At the PBEsol level, RbAuICl (space group #160) shows a me* of 0.60 m0.
At the HSE03 level, Heusler NbCo2Al (space group Fm-3m) shows a lowest q = 0 optical phonon frequency ν_opt (minus sign if imaginary) of 214.3 1/cm.